Simulation summary

Within transition-state theory on optB88-vdW//r²SCAN+rVV10, the reaction O-H* + Ru(EtCp)2 → O-Ru(EtCp)* + EtCpH (Ru(EtCp)2 = bis(ethylcyclopentadienyl)ruthenium) at a full inhibitor layer of butanoic acid (bound by nPrCOOH + OH* → C4H7O2* + H2O; 3.4 per nm²), less one molecule per cell, on amorphous SiO2 with 4.1×10¹⁴ OH/cm² (1.45 nm² cell, gas at 10 Pa) (remark: not checked against measurements; one patch of a glass that a learned potential made; the separated products may be too high; the slab has a lower form; with estimated vibrations) is found to have a 250 °C desorption rate constant of the gaseous product, as log10(k/s⁻¹) of 8.5.